Simulation summary

Crystal & Symmetry & Theory & Result \\
\hline
Mg4GeS6 & Cc & r2SCAN shifted to the HSE06 gap & onset of direct absorption at 1 per μm 4.00 eV; theoretical onset above band gap 0.82 eV; onset of direct absorption at 10 per μm 4.84 eV; direct absorption at 589 nm 0.00 per μm; efficiency of an ideal solar cell 0.5 μm thick by direct absorption 0.6 % \\
lanthanum silver telluride LaAgTe2 & Amm2 & r2SCAN+rVV10 & nearest neighbours (Ag–Te) 2.71 Å; nearest neighbours (La–Te) 3.20 Å \\
RbFeCrF6 & C2 & HSE06 & theoretical least direct gap 4.24 eV \\
tin iridium sulfide SnIrS & P21/c & r2SCAN & nearest neighbours (Ir–S) 2.43 Å; nearest neighbours (Sn–Ir) 2.56 Å \\